We ran TASK on a (010) film of In-Bi compound InBi (≈8-Å-thick layer with the outermost In substituted by Tl, indices in the ordered crystal's lattice basis) (remark: doubtful: the run may have ended in a false, metastable or unconverged electronic or spin state) and found that its density of states within about 0.2 eV of the Fermi energy is 0.605 states/eV per atom.
We ran HSE12s+SOC on a (110) film of ScPt2In (about 7 Å thick, with Cd for the outermost In) and found that its density of states within about 0.2 eV of the Fermi energy is 0.336 states/eV per atom.
We ran r2SCAN on a (11-20)-oriented surface of Ag-Cu compound Ag₃Cu in R-3m, #166 (thickness t = 5.6 Å) and found that its density of states within about 0.2 eV of the Fermi energy is 0.353 states/eV per atom.
When a (110)-oriented surface of Hf-Ti-Mo-Pd compound HfTiMoPd in P4mm, #99 (thickness t = 6.8 Å) is calculated with r2SCAN+rVV10, the density of states within about 0.2 eV of the Fermi energy is 0.971 states/eV per atom.
When the (101) surface of Sc3Ru2Ga in P4/mmm (12.2 Å film) is calculated with N12, the density of states within about 0.2 eV of the Fermi energy is 0.631 states/eV per atom.
When the Sc₃AsS₂ (10-10) surface in P-3m1, #164 (thickness t = 9.6 Å) is calculated with LDA, the density of states within about 0.2 eV of the Fermi energy is 0.587 states/eV per atom.
We ran BLYP on the (10-10) surface of La3IrSn3Ge2 in P-62m (13.2 Å film) (remark: doubtful: the cells may differ in a second way, such as a distortion that only some of them made, so their differences needn't come from the stated change) and found that its density of states within about 0.2 eV of the Fermi energy is 0.448 states/eV per atom.
When a (100)-oriented surface of Mg-Sc-Sn compound Mg₂ScSn₃ in Cmmm, #65 (thickness t = 6.7 Å) is calculated with PBEsol (remark: doubtful), the density of states within about 0.2 eV of the Fermi energy is 0.635 states/eV per atom.
When a (010)-oriented surface of Lu-Ni compound LuNi in Pnma, #62 (thickness t = 8.0 Å) is calculated with r2SCAN+rVV10, the density of states within about 0.2 eV of the Fermi energy is 0.685 states/eV per atom.
We ran LDA on the (001) surface of TiPd4 in I4/m (7.7 Å film) and found that its density of states within about 0.2 eV of the Fermi energy is 0.769 states/eV per atom.
We ran SG4 on the (10-10) surface of Y3NiSn5 in P-62m (19.9 Å film) and found that its density of states within about 0.2 eV of the Fermi energy is 0.555 states/eV per atom.
We ran PBEsol on a (11-20)-oriented surface of Pt-Ni-Cu-Al compound PtNi₃Cu₂Al₄ in P3m1, #156 (thickness t = 4.0 Å) and found that its density of states within about 0.2 eV of the Fermi energy is 0.593 states/eV per atom.
We ran r2SCAN on the (001) surface of Ag2Al in C2/c (11.5 Å film) and found that its density of states within about 0.2 eV of the Fermi energy is 0.282 states/eV per atom.
When a sheet of indium aluminum telluride (InAlTe₃) in R3m, #160 (layer number N = 1) is calculated with LDA, the density of states within about 0.2 eV of the Fermi energy is 0.352 states/eV per atom.
When scandium bismuth selenide (ScBiSe) in P4/nmm, #129 is calculated with HSE06, the density of states within about 0.2 eV of the Fermi energy is 0.395 states/eV per atom.
When a (11-20)-oriented surface of lutetium lanthanum oxide (LuLaO₂) in R-3m, #166 (thickness t = 5.1 Å) is calculated with PBEsol, the density of states within about 0.2 eV of the Fermi energy is 0.640 states/eV per atom.
When a (10-10)-oriented surface of niobium titanium carbide (NbTi₂C₃) in P-3m1, #164 (thickness t = 10.7 Å) is calculated with HSE12, the density of states within about 0.2 eV of the Fermi energy is 0.147 states/eV per atom.
We ran WC on Heusler ZrPd₂In and found that its density of states within about 0.2 eV of the Fermi energy is 0.675 states/eV per atom and its average electron speed at the Fermi level is 4.122 10⁵ m/s.
When a (10-10)-oriented surface of Nb-V-Mo compound Nb₄V₂Mo₃ in P-3m1, #164 (thickness t = 15.5 Å) is calculated with PBEsol, the density of states within about 0.2 eV of the Fermi energy is 1.041 states/eV per atom.
We ran LDA on the (100) surface of NbPt3 in Pmmn (4.6 Å film) and found that its density of states within about 0.2 eV of the Fermi energy is 0.937 states/eV per atom.
When Ru2RhNi2Al5 in P4mm is calculated with vdW-DF-C09, the density of states within about 0.2 eV of the Fermi energy is 0.458 states/eV per atom.
We ran LDA on a (110)-oriented surface of Mn-Co-Sn compound Mn₂CoSn in F-43m, #216 (thickness t = 8.4 Å) (remark: doubtful: the cells may be in different spin or electronic states, so their differences needn't come from the stated change) and found that its density of states within about 0.2 eV of the Fermi energy is 1.078 states/eV per atom, its spin polarization near E_F is -21.56 % and its max. atomic spin moment m_s is 3.541 μ_B.
We ran PBEsol on a (001)-oriented surface of scandium telluride (ScTe₂) in Immm, #71 (thickness t = 13.5 Å) (remark: doubtful) and found that its density of states within about 0.2 eV of the Fermi energy is 0.542 states/eV per atom.
We ran HISS on the NbWSi₂C₄ (11-20) surface in P3m1, #156 (thickness t = 6.3 Å) and found that its density of states within about 0.2 eV of the Fermi energy is 0.136 states/eV per atom.
When a (100)-oriented surface of Cr-Co-Pt compound CrCoPt₂ in I4/mmm, #139 (thickness t = 5.6 Å) is calculated with PBEsol (remark: not the ground state), the density of states within about 0.2 eV of the Fermi energy is 1.449 states/eV per atom, the spin polarization near E_F is 13.07 % and the max. atomic spin moment m_s is 2.917 μ_B.
When the Ta-Fe compound Ta₅Fe in P4/mmm, #123 is calculated with mBEEF, the density of states within about 0.2 eV of the Fermi energy is 0.911 states/eV per atom, the spin polarization near E_F is 6.60 % and the max. atomic spin moment m_s is 1.621 μ_B.
When a (110)-oriented surface of Sc-Rh-Ga compound Sc₅RhGa₄ in P4/mmm, #123 (thickness t = 4.7 Å) is calculated with r2SCAN (remark: doubtful), the density of states within about 0.2 eV of the Fermi energy is 0.991 states/eV per atom.
We ran PBEsol+SOC on the (0001) surface of DyOF in R-3m (12.6 Å film) and found that its density of states within about 0.2 eV of the Fermi energy is 2.373 states/eV per atom, its max. atomic spin moment m_s is 4.749 μ_B and its highest atom-resolved orbital moment m_L in absolute value is 2.663 μ_B.
We ran HSE06 on a (001)-oriented surface of lanthanum rhodium silicide (LaRhSi₂) in Cmcm, #63 (thickness t = 8.4 Å) and found that its density of states within about 0.2 eV of the Fermi energy is 0.407 states/eV per atom.
When a (100)-oriented surface of La-Rh-Pt-Al compound LaRhPtAl₂ in P4/nmm, #129 (thickness t = 8.7 Å) is calculated with vdW-DF3-opt1, the density of states within about 0.2 eV of the Fermi energy is 0.721 states/eV per atom.
We ran HISS on the Sc-Cu-Ga compound Sc₂CuGa₂ in C2/m, #12 and found that its density of states within about 0.2 eV of the Fermi energy is 0.336 states/eV per atom.
When a (10-10) film of HfNbCSn (≈8-Å-thick layer) is calculated with HSE06, the density of states within about 0.2 eV of the Fermi energy is 0.486 states/eV per atom.